When ordered Sc0.5Al0.5N (P4/nmm, #129) (+1.6% biaxial strain in the (001) plane) is calculated with GGA-PBEsol, the elastic constant C33 is 461.8 GPa, the elastic constant C44 is 190.9 GPa, the energy relative to the unstrained cell is 6.040 meV/atom, the mean in-plane stress, positive in tension is 6.076 GPa, the Poisson's ratio (Hill average) is 0.188 and the longitudinal speed of sound in a polycrystal is 10.06 km/s.